S at the Σ19 (331)[1-10] symmetric tilt grain boundary in fcc Cu (substituting on the most open Cu site, one solute atom per 1.11 nm²) was studied in DFT-r2SCAN (remark: this method missed its lab check), where its segregation energy relative to a substitutional site in bulk Cu (negative = favorable segregation) equals -0.60 eV.